r2SCAN+rVV10 predicts that the (0001) facet of Ti₁₃Se₈S₁₈ (P3̄) has a work function of 5.76 eV.